LDA run on C6H10F6N2Si in P2/c, at 8 GPa finished: me* = 1.42 m₀